- the reaction Al(CH3)3* → Al(CH3)2* + CH3* on Mo(110) precovered with 7.1 F per nm², 1.12 nm² cell: optB88-vdW//rev-vdW-DF2 (remark: the same calculation in rev-vdW-DF2 missed its lab check on clean surfaces' barriers; the layer rearranges into a higher form than its reference, and a lower one may exist; no saddle, as the path falls straight to the products) top of the proposed energy profile, referenced to the adsorbed reactant 0.07 eV, highest energy on the proposed pathway, relative to the vapour-phase reactant -1.28 eV
- C2 Cl1 La2 (C2/c, monoclinic), r2SCAN structure, axes b < c < a: GGA-PBEsol Fermi velocity averaged over the Fermi surface 5.51 ×10⁵ m/s
- clean Cu(111), reaction [C6H13S]* + Hf(NMe2)4 → NMe2* + [C6H13S]Hf(NMe2)3 (Hf(NMe2)4 = tetrakis(dimethylamido)hafnium) at a full inhibitor layer of hexanethiol (bound by HexSH → C6H13S* + ½ H2; 6.1 per nm²), 1.48 nm² cell: rev-vdW-DF2//r2SCAN+rVV10 (remark: not checked against measurements; a surface atom is drawn up, over an unknown barrier; an inhibitor lifts off the surface, over an unknown barrier; from a constrained structure, not a true saddle) ΔE‡ relative to the separated reactants 2.93 eV, barrier height measured from the adsorbed state 3.33 eV
- reaction Ru(C6H6)(chd)* → Ru(cyclo[CCHCHCHCHCH])(chd)* + H* on Ru(0001) precovered with 2.5 CN per nm², 1.59 nm² cell, chd: 1,3-cyclohexadiene: r2SCAN+rVV10//rev-vdW-DF2 (remark: the same calculation in rev-vdW-DF2 missed its lab check on clean surfaces' barriers) reaction barrier measured from the adsorbed reactant 0.81 eV, reverse E_a relative to isolated adsorbed products 3.70 eV
- amorphous InGaZnO4 with 6.9 OH per nm², surface O atom (bonded to H and Ga, and to Zr of the adsorbate; 0.7 Å below the adsorbate-free surface's top heavy atom) beside intact adsorbed ZrCl4, coverage 0.86 per nm²: r2SCAN on r2SCAN+rVV10 geometries (remark: one small patch, and a learned potential made the glass; the surface is metastable, as it has a lower form; a bond of the surface opens) ground-state q_Bader(O) -1.33 e, Bader atomic charge q(O) in the core-hole final state, hole charge counted -0.90 e
- 4H-SiC(0001), with one H on each top Si atom, 0.98 nm² cell: r2SCAN+rVV10 (remark: on the hexagonally stacked one of this polytype's two terraces) E_VBM − E_vac for the upper half of the slab -6.39 eV, conduction band minimum of the slab's upper half relative to vacuum -3.29 eV
- non-crystalline In–Ga–Zn oxide with [In]:[Ga]:[Zn] = 3:1:2, O atom (bonded to 3 In and 1 Zn at 2.02 to 2.26 Å) (the 2nd highest in coupling of 3 such), defect-free, quenched sample 4: r2SCAN with semicore states (remark: such values missed their lab check; a learned potential made the glass) ¹⁷O quadrupole coupling constant (C_Q) 1.17 MHz
- gas-phase reaction [YMe3]2 → 2 YMe3: a collision-limit estimate on CCSD(T)//PBE0-D3(BJ) (remark: not checked against measurements) log10 k_∞ (s⁻¹), upper bound, 200 °C -6.4, log10 k_∞ (s⁻¹), upper bound, 300 °C -1.9, log10 k_∞ (s⁻¹), upper bound, 400 °C 1.2
- gaseous WF5(OH), name: pentafluoro(hydroxo)tungsten: ωB97X-D3(BJ) ZPVE 0.685 eV, smallest harmonic wavenumber 116 cm-1, highest harmonic frequency 3941 cm-1
- AlAs (aluminum arsenide) (F4̄3m, cubic), substitutional Ga on the Al sublattice at an anti-phase boundary on (110), after sliding sideways from the ideal structure, charge 0: r²SCAN distance between gallium and its closest atom, for Ga on the site nearest the fault plane 2.473 Å, shortest interatomic distance to Ga at a site far from the fault 2.455 Å, defect relaxation volume away from the fault, in the bulk-like region -0.2 Å3
- bare CoSi2(111), ending in a Si-Co-Si trilayer, reaction SiMe3(NMe2) → C5H14NSi* + H* (by C-H scission; SiMe3(NMe2) = (dimethylamino)trimethylsilane), 1.10 nm² cell: r2SCAN+rVV10 d_TS(C–H) of the bond cleaved in the reaction 1.72 Å, lower bound on the imaginary frequency along the reaction coordinate at the transition state 381 cm-1, zero-point energy correction to the transition-state energy relative to the separated reactants -0.14 eV
- amorphous SiO₂ slab bearing 4.1 OH per square nanometer of surface, band of the antisymmetric Si-Cl stretch of Cl bonded to Si (one mode per cell) at the reacting site before the step O-SiHCl2* + H2O → O-SiHCl(OH)* + HCl (earlier: SiHCl3 binds at O-H and loses Cl as HCl), 1.5 nm² cell: rev-vdW-DF2 (remark: one small patch, and a learned potential made the glass) average length of the stretching bonds 2.053 Å
- clean TiN(100) surface after uptake of 16.8 H atoms/nm², 0.71 nm² cell: r2SCAN+rVV10 (remark: a rebuilt layer, which a real surface needn't reach) mean Bader charge of added H bonded to 1 N 0.41 e, average H–N bond length of added H bonded to 1 N 1.019 Å
- O vacancy plus added SH near the interface between amorphous Al₂O₃ and the amorphous InGaZnO₄ beneath it, 0.6 Å into the amorphous Al2O3 from interface 1: HISS (remark: one site in one model; the passivant doesn't stay bonded at the defect; includes a wider rearrangement of the stack; the same calculation in HSE06 missed its lab check) (+3/+1) charge transition level above the VBM of amorphous InGaZnO₄ 2.17 eV
- clean MgO(100), Cl atom (bonded to Mo, and to Mg of the surface) of intact adsorbed MoO2Cl2, coverage 0.71 per nm²: PBEsol ΔSCF on r2SCAN+rVV10 geometries (remark: not checked against measurements; a bond of the surface opens) chemical shift ΔE_b of the chlorine 2p3/2 binding energy relative to chlorine bonded to molybdenum in MoO₂Cl₂ vapour -3.31 eV
- BBr₂⁺ + Cl + 2e⁻ channel in electron ionization of gaseous BClBr₂: r2SCAN-D4//ωB97X-D3(BJ) (remark: not checked against measurements) 0 K thermochemical limit for the reaction 12.14 eV
- δ′-Al₃Li, averaged over orientations, single crystal with fully diffuse surfaces: PBEsol + a Boltzmann size-effect model (remark: not checked against measurements; its bulk resistivity comes from a calculation that missed its lab check) resistivity of a 5 nm wide square wire at 295 K 20.2 μΩ·cm, resistivity of a 10 nm wide square wire at 295 K 12.5 μΩ·cm, resistivity of a 20 nm wide square wire at 295 K 8.48 μΩ·cm, resistivity of a 50 nm wide square wire at 295 K 6.09 μΩ·cm
- non-crystalline In–Ga–Zn oxide with [In]:[Ga]:[Zn] = 1:2:1, O atom (bonded to 1 In and 2 Ga at 1.85 to 2.06 Å), defect-free, quenched sample 2: LAK on r2SCAN geometries (remark: such values missed their lab check; a learned potential made the glass) ¹⁷O quadrupole coupling constant (C_Q) 5.60 MHz
- antipolar orthorhombic (Pbca) HfO2 with Ga on 18.8% of the cation sites and compensating vacancies on 4.69% of the O sites, stress-free, one quasi-random Hf26Ga6O61 cell: GGA-PBEsol (remark: not checked against measurements) shortest pseudocubic lattice parameter 4.982 Å, intermediate edge length of the pseudocubic cell 5.027 Å, long-axis lattice parameter of the pseudocubic cell 5.163 Å
- gas-phase dissociative electron attachment e⁻ + BH2Et → BH2⁻ + C2H5: PBE0-D3(BJ)//ωB97X-D3(BJ) (remark: not checked against measurements; a ground state's spin is unsure) 0 K thermochemical limit for the reaction 3.83 eV
- gas-phase reaction Fe(CO)4(PF3) → Fe(CO)3(PF3) + CO: CCSD(T)//PBE0-D3(BJ) BDE_298 180.7 kJ mol⁻¹
- gas-phase dissociation GeCl3(OMe)⁻ → GeCl2(OMe) + Cl⁻: ωB97M-V//ωB97X-D3(BJ) (remark: not checked against measurements) E_diss at 0 K 1.92 eV
- clean Si0.25Ge0.75(001)-2×1, band of the rock of SiH3 bonded to Si (2 modes per cell) at the reacting site after the step Si2H6(g) → Si2H5* + H* (at the two atoms of one dimer (bare Si and bare Si)), 2.5 nm² cell: r2SCAN+rVV10 (remark: the product may have lower forms) weight of the assigned motion in the band 50 %
- zinc-blende GaAs (F-43m), Mo on Ga's site, charge +1, 2 unpaired electrons, no free-carrier scattering, 1e20 defects/cm³: HSE06 (partly with r2SCAN force constants) + T-matrix and Boltzmann transport (remark: the same calculation in r2SCAN missed its lab check on dopants that give free carriers; the defect's scattering is probably a little low; leaves out scattering by the defect's spin or reorientation; from a small supercell, whose images affect the defect strongly) mean defect scattering rate of 0.5 THz phonons 0.021 ns⁻¹, mean defect scattering rate of 1 THz phonons 0.41 ns⁻¹, mean defect scattering rate of 1.5 THz phonons 3.0 ns⁻¹, mean defect scattering rate of 2 THz phonons 26 ns⁻¹, mean defect scattering rate of 3 THz phonons 33 ns⁻¹, mean defect scattering rate of 4 THz phonons 6.4 ns⁻¹
- gas-phase dissociation Ga(NHMe)3 → Ga(NHMe)2 + NHMe: ωB97M-V//ωB97X-D3(BJ) (remark: not checked against measurements) bond dissociation energy at 0 K 3.49 eV
- Si₃₀C₁₀O₅₅H₃₀ supercell representing OSG (SiCOH) with 1 terminal methyl per 3 Si, reaction Si-CH3 + H2 → Si-H + CH4 of one molecule with one Si-CH3 bond, at one 1.83 Å bond picked as typical, with the attacked Si bonded to 3 O and 1 C, and the leaving C to 3 H and 1 Si at angles of 109°, 111° and 113° to the bond: r2SCAN on r2SCAN+rVV10 geometries (remark: the same calculation in r2SCAN+rVV10 missed its lab check on reaction energies; the glass is a bond-switching model) reaction energy E_rxn (w.r.t. the isolated molecule and bare glass, by-product outgassed, negative if downhill) -0.15 eV
- gas-phase dissociation AlMe(tBu) → Al(tBu) + CH3: r2SCAN-D4//ωB97X-D3(BJ) (remark: not checked against measurements) bond dissociation energy at 0 K 2.03 eV
- hydrogen interstitial (H_i) in amorphous In-Zn oxide with In:Zn = 1:1, charge -1, as a hydroxyl whose O is bonded to In at 2.16 Å, In at 2.18 Å, with the next O 1.74 Å from H: r²SCAN (remark: a learned potential made the glass; this method's wavenumbers just missed their lab check) harmonic ν(O-H) 3312 cm-1, O-H bond length 0.986 Å, net charge on H by Bader partitioning 0.59 e
- polar orthorhombic (Pca21) HfO2 with Pr on 12.5% of the cation sites and compensating vacancies on 3.12% of the O sites, stress-free, one quasi-random Hf28Pr4O62 cell, single domain, axis 1 the long one and 3 along the polarization as counted from fluorite: HSE06 (remark: not checked against measurements; the polar phase is strongly distorted) elastic constant C11 278 GPa, elastic constant C22 393 GPa, elastic constant C33 378 GPa, elastic constant C23 128 GPa, elastic constant C13 74 GPa, elastic constant C12 112 GPa
- amorphous In-Ga-Zn oxide (In:Ga:Zn = 10:1:1), In atom (bonded to 5 O; 2.95 Å from the defect) at an O vacancy (charge 0; the missing O was bonded to 3 In; nearest metals In at 2.0 Å, In at 2.1 Å, In at 2.3 Å, In at 2.9 Å and Zn at 3.2 Å): HSE06 on r2SCAN geometries (remark: such values missed their lab check, which had only other elements; a learned potential made the glass; it may ionize in a larger cell) ¹¹⁵In NMR quadrupolar coupling parameter C_Q -175 MHz
- amorphous HfO2 with 6.7 OH per nm², (cyclopentadienyl)tris(dimethylamido)hafnium adsorbed on a full inhibitor layer of isopropanol (bound by iPrOH + OH* → C3H7O* + H2O; 5.0 per nm²), 1.19 nm² cell, gas at 10 Pa: transition-state theory on ωB97M-V//r2SCAN+rVV10 (remark: not checked against measurements; one patch of a glass that a learned potential made; with estimated vibrations) base-10 logarithm of the equilibrium fractional coverage of the intact adsorbate at 250 °C, without reactions -7.5
- Sn-doped BaTiO₃ perovskite (1 Sn replacing Ti per 8 f.u.), stress-free, space group R3m: LDA (remark: not checked against measurements) theoretical bandgap 2.27 eV